An O atom (bonded to 2 In and 1 Zn; to 2 In and 2 Zn without the defect; 3.30 Å from the defect) at an O vacancy holding one H (charge -1; as H on metal; the missing O was bonded to 4 In; nearest metals In at 1.9 Å, In at 2.4 Å, In at 2.7 Å, In at 2.9 Å and In at 3.5 Å) in amorphous InGaZnO_x (In/Ga/Zn molar ratio 2/1/1) was studied in HSE06 on r2SCAN geometries (remark: such values missed their lab check; a learned potential made the glass; it may ionize in a larger cell; metals trap two of the electrons, and in HSE06 such forms are almost never as stable as charge +1), where its quadrupole coupling C_Q of ¹⁷O equals 4.66 MHz. An O atom (bonded to 2 In and 2 Zn; 3.57 Å from the defect) at an O vacancy holding two H (charge 0; as two H on metals; the missing O was bonded to 1 In and 3 Zn; nearest metals Zn at 1.9 Å, Zn at 2.1 Å, In at 2.1 Å, Zn at 2.8 Å and Zn at 3.3 Å) in amorphous InGaZnO_x (In/Ga/Zn molar ratio 3/1/1) was studied in LAK on r2SCAN geometries (remark: such values missed their lab check; a learned potential made the glass), where its quadrupole coupling C_Q of ¹⁷O equals -1.53 MHz. Within B2GP-PLYP-D3(BJ)//ωB97X-D3(BJ), the reaction CF$_{3}$OCH$_{3}$(g) + e⁻ → CF$_{3}$⁻(g) + OCH$_{3}$(g) (parent molecule: methyl trifluoromethyl ether) (remark: not checked against measurements) is found to have a thermochemical threshold energy at 0 K of 2.71 eV. hexagonal wurtzite AlN with a cation-site Hf fraction of 4.17% and an anion-site C fraction of 4.17% (cell and ions relaxed to zero stress, one Al$_{46}$Hf$_{2}$C$_{2}$N$_{46}$ SQS cell, single ferroelectric domain) was studied in r2SCAN+rVV10, where its clamped-ion piezoelectric constant e33 equals -0.41 C/m², its internal-strain part of the piezoelectric constant e33 equals 2.36 C/m² and its clamped-ion elastic constant C33 equals 456 GPa. Within LC-ωPBE-D3(BJ)/SMD//B3LYP-D4, H$_{3}$O⁺-assisted HF attack on SiH(OSiH$_{3}$)$_{2}$–OSiH$_{3}$ (molecular model of hydrogen silsesquioxane) in water with cleavage of the Si–O bond (reactants plus 3 explicit H2O, preformed etchant complex conc. 1 M, associative mechanism) (remark: this method missed its lab check) is found to have a Gibbs energy of the reactant complex relative to the separated reactants (25 °C) of 37.3 kJ/mol, a Gibbs energy of the first transition state relative to the separated reactants (Si-F forms and 3 H transfers, 25 °C) of 78.2 kJ/mol, a Gibbs energy of the first intermediate relative to the separated reactants (adduct, 25 °C) of 54.9 kJ/mol, a Gibbs energy of the second intermediate relative to the separated reactants (adduct, 25 °C) of 56.2 kJ/mol and a Gibbs energy of the product complex relative to the separated reactants (25 °C) of 26.6 kJ/mol. the reaction Ru(C6H6)(tmm)(g) + 11/2 O2(g) → Ru(s) + C6H6(g) + 4 CO2(g) + 3 H2O(g) (tmm: trimethylenemethane) was studied in ωB97M-V with measured sublimation enthalpies (remark: this method missed its lab check), where its reaction enthalpy at 298 K equals -25.99 eV. gaseous Pt(CO)4 (name: tetracarbonylplatinum) was studied in r2SCAN-D4//ωB97X-D3(BJ), where its adiabatic ionization energy equals 8.48 eV. the gas-phase dissociation SiHF2I⁻ → SiHF2⁻ + I was studied in ωB97M-V//ωB97X-D3(BJ) (remark: not checked against measurements), where its dissociation energy at 0 K equals 1.97 eV. The point defect Li$_\text{i}$ in monoclinic HfO$_{2}$ (in the energetically most favorable arrangement on its migration route) was studied in PBEsol (remark: not checked against measurements), where its lowest principal value of the elastic dipole (positive if it expands the crystal) (charge +1, Fermi level at the valence band top) equals -2.6 eV, its middle principal value of the elastic dipole (positive if it expands the crystal) (charge +1, Fermi level at the valence band top) equals 2.3 eV and its highest principal value of the elastic dipole (positive if it expands the crystal) (charge +1, Fermi level at the valence band top) equals 7.4 eV. An O atom (bonded to 3 In; 2.88 Å from the defect) at interstitial H (charge -1; as H on metal; nearest metals In at 1.8 Å, In at 2.3 Å, Ga at 3.2 Å, Zn at 3.5 Å and Ga at 3.5 Å) in InGaZnO$_{4}$ in a low-density amorphous state at 5.53 g/cm³ was studied in LAK on r2SCAN geometries (remark: such values missed their lab check; a learned potential made the glass; usually not the lowest form at this charge), where its quadrupole coupling C_Q of ¹⁷O equals 4.80 MHz. An N atom (in C4H12N2Sn; bonded to 2 C and Sn) of reacted Sn(NMe2)4 (split into C4H12N2Sn (on Mo) and 2 × C2H6N (on Mo)) on clean (110) surface of molybdenum (surface concentration Γ = 0.89 nm⁻²) was studied in RPBE ΔSCF on r2SCAN+rVV10 geometries (remark: its lab check passed, but had no case like this; other products may be lower; the hole is probably overscreened in this small cell; a charge-transfer final state, so the main line may lie higher), where its core-level N 1s binding energy (from the Fermi level, calibrated to one measured line) equals 397.95 eV. thermal-mode ALD of TiN, step 1 TiBr4, step 2 (CH3)2NNH2, on the TiN(100) growth surface with both N and Ti in the terminating layer (doses: 10 Pa for 2 s then 100 Pa for 10 s, with 5 s purges) was studied in a mean-field microkinetic model on rev-vdW-DF2 (worse than guessing on published processes) (remark: this model missed its lab check; the model lacks some of a nitride's states, so a lack of growth may be false; whether it grows is reversed if a metal atom can join or leave the film with one halogen; no growth of TiN; that may be false, as this functional puts deposition too far uphill), where its net N growth per cycle (400 °C) equals 0.031 atoms/nm² and its net Ti growth per cycle (400 °C) equals 0.031 atoms/nm².